## fluorine-terminated m-ZrO2(-111) with a F surface density of 18.0 nm⁻², top Zr atom (originally bonded to 6 F; already out on the surface, 6.4 Å from its lattice site) carrying 3 CH3COO (the surface has 3 F fewer), rebuilt surface geometry, in-plane cell area 1.33 nm²
r2SCAN+rVV10 results
remark: includes a rearrangement of the surface; the surface has many rebuilt forms, and lower ones may exist; the surface is metastable, as it has a lower form
Bader charge q of the zirconium atom: 2.83 e
total Bader charge on the ligands: -1.93 e
Δz of the Zr atom (positive outward): -0.38 Å
bond length from the Zr atom to its nearest bonded surface atom: 2.09 Å
residual coordination number of the Zr atom to the surface: 2